Calculated properties

Q: What does r2SCAN+rVV10 give for Li$_{10}$Tl$_2$S$_7$ (space group P3m1, trigonal)?
A: The net magnetic moment μ is 0.0 μB per atom.

Task: estimate the DFT-PBE result for RbNaS (space group P4/nmm).
Answer: net magnetic moment μ 0.0 μB per atom